First-principles data

Q: What does HSE06 hybrid DFT give for N2Se2Sr5 in C2/m (+1.5% biaxial strain in the (001) plane)?
A: The maximum first-shell bond length around selenium is 3.253 Å and the strain perpendicular to the (001) plane is -1.029 %.

Q: What does rev-vdW-DF2 give for NbPt3Se6Te2 in P3m1?
A: The density of states N(E) averaged over approximately EF ± 0.4 eV is 0.439 states/eV per atom.

Task: estimate the DFT (PBEsol) result for HfZrIr6B in F-43m (-1.5% biaxial strain in the (001) plane).
Answer: density of states N(E) averaged over approximately EF ± 0.2 eV 0.368 states/eV per atom, E_strained − E_unstrained 12.13 meV per atom and mean in-plane normal stress in the tension-positive convention -8.928 GPa

Task: estimate the r2SCAN meta-GGA result for HfMg3Pd6Ti2 in Cmmm.
Answer: a-axis length 4.488 Å, lattice parameter b 13.47 Å, cell parameter along the c axis 6.544 Å, mass density 8.274 g/cm^3 and average nearest-neighbour interatomic distance 2.718 Å

Task: estimate the DFT (PBEsol) result for NiW in Pm-3m (on the lattice of NiMn).
Answer: density of states N(E) averaged over approximately EF ± 0.2 eV 1.219 states/eV per atom, mean magnitude of the group velocity on the Fermi surface 3.732 10⁵ m/s and maximum atom-resolved spin moment 0.000 Bohr magnetons

Task: estimate the r2SCAN meta-GGA result for CoCu2PbSe4 in I-42m.
Answer: density of states N(E) averaged over approximately EF ± 0.2 eV 0.335 states/eV per atom, spin polarization around the Fermi energy 22.01 % and maximum atom-resolved spin moment 2.232 Bohr magnetons

Q: What does PBEsol+SOC give for GaNiO6Pb2 in R3?
A: The magnetization M is 0.21 μB per atom.

Task: estimate the HSE06 hybrid DFT result for C6HfNb3Si2 in P3m1 (remark: doubtful: it includes the strain energy of another functional's geometry).
Answer: ΔEf 0.01 eV/atom

Q: What does PET-OMat-S (machine-learned potential) give for Cd4La3CePd8 in R-3m?
A: The mean atomic volume is 22.2 Å³/atom.

Task: estimate the HSE06 hybrid DFT result for Ga3In2N3Sb2 in R3m.
Answer: calculated energy band gap 0.00 eV

Q: What does r2SCAN meta-GGA give for Ba3SSnTe3 in Cm?
A: The mean bond length between the Ba site and its 6 nearest neighbours is 3.433 Å.

Q: What does HSE03 give for HfTi5Sn4 in P4/m?
A: The density of states N(E) averaged over approximately EF ± 0.2 eV is 0.685 states/eV per atom.

Q: What does r2SCAN+rVV10 give for Ge2Bi2S2Te3 in R3m?
A: The mean atomic volume is 28.3 Å³/atom.

Task: estimate the HSE06 hybrid DFT result for BaIrRhSn2 in I-4m2 (+2.4% biaxial strain in the (100) plane, other dimensions held).
Answer: density of states N(E) averaged over approximately EF ± 0.2 eV 0.264 states/eV per atom, E_strained − E_unstrained 12.22 meV per atom and mean in-plane normal stress in the tension-positive convention 3.274 GPa

Q: What does DFT (PBEsol) give for PdNiSn4 in P4/mmm (+1.5% uniaxial strain along [001])?
A: The mean atomic volume is 21.1 Å³/atom.

Q: What does HSE06 hybrid DFT give for AuBaScTe3 in Cmcm (-1.6% biaxial strain in the (001) plane)?
A: The mean atomic volume is 29.7 Å³/atom.

Task: estimate the HSE06 hybrid DFT result for C2Hf3ScTe2 in P-3m1 (P-3m1 order with 0% unlike pairs).
Answer: density of states N(E) averaged over approximately EF ± 0.4 eV 0.218 states/eV per atom

Task: estimate the DFT-LDA result for SbSe2 in C2/m (remark: doubtful).
Answer: conduction-band effective mass 0.25 m₀

Q: What does HSE06 hybrid DFT give for Cs2IrF5 in P4/mmm (remark: doubtful)?
A: The conduction-band effective mass is 0.62 m₀.

Task: estimate the r2SCAN meta-GGA result for InSb2Zn2 in I4/mmm.
Answer: density of states N(E) averaged over approximately EF ± 0.2 eV 0.304 states/eV per atom and energy relative to the P-3m1 phase 72.77 meV per atom

Q: What does r2SCAN meta-GGA give for AgFe2SbTe4 in Ama2 (remark: not the ground state)?
A: The mass density is 5.479 g/cm^3, the average nearest-neighbour interatomic distance is 2.676 Å, the a-axis length is 8.749 Å, the lattice parameter b is 9.347 Å and the cell parameter along the c axis is 12.63 Å.

Task: estimate the MACE-MPA-0 (machine-learned potential) result for Fe4PdSc5 in P4/mmm (remark: doubtful: it relaxed to a cell whose proportions differ from the given one's by over 8%).
Answer: minimum optical phonon frequency ω_min at the Γ point (imaginary modes negative) 49.26 1/cm

Task: estimate the MVS result for In3La2Se6Y in C2/m.
Answer: directionally averaged hole effective mass (harmonic mean) 0.297 m₀

Task: estimate the r2SCAN meta-GGA result for Co6Cu2IrRu6 in Cm (+1.6% uniaxial strain along [001]) (remark: not the ground state).
Answer: calculated energy band gap 0.00 eV

Q: What does HSE06 hybrid DFT give for AlBaO4Y in Imma?
A: The ΔEf is -3.05 eV/atom.

Task: estimate the optB88-vdW result for AlGaInTe3 in Cm (remark: doubtful: it includes the strain energy of another functional's geometry).
Answer: ΔEf -0.38 eV/atom

Q: What does r2SCAN+D3(BJ)+SOC give for Mg3Lu4Al in P4/mmm (-1.2% biaxial strain in the (001) plane)?
A: The mean atomic volume is 23.7 Å³/atom.

Task: estimate the vdW-DF-cx result for PdPt4 in C2/m (at 4 GPa).
Answer: mean atomic volume 14.7 Å³/atom

Task: estimate the RPA@r2SCAN result for palladium monosilicide in F-43m.
Answer: ΔEf 0.13 eV/atom
Experiment gives PdSi (Pnma) a formation enthalpy of -54 kJ/mol.

Q: What does r2SCAN meta-GGA give for MnTiW2 in P4/nmm (+1.2% biaxial strain in the (001) plane)?
A: The reflectance R at λ = 589 nm is 56.50 %, the 589 nm refractive index is 4.109, the k (589 nm) is 3.418, the 193 nm refractive index is 1.222 and the k (193 nm) is 3.026.

Q: What does PET-MAD-S 1.6 (machine-learned potential) give for Br3CsTa in P63/mmc?
A: The minimum optical phonon frequency ω_min at the Γ point (imaginary modes negative) is -53.41 1/cm.

Q: What does DFT (PBEsol) give for tungsten digermanide in I4/mmm (+3.6% biaxial strain in the (001) plane)?
A: The mean atomic volume is 15.8 Å³/atom.